First-principles data

[DFT-HSE06] diamond cubic Si, Cd in an interstitial position, charge +1, spin 1/2, about Td symmetry, nucleus: Si with 4 Si at 2.35 Å, 9.73 Å from the atom with the most spin, mean of 12 alike (remark: this charge is never the stable one; probably depends on the cell's size): net spin within the atom's Voronoi cell = 0.005 electrons, p contribution to the site's PAW-sphere spin magnetisation = 0.001 electrons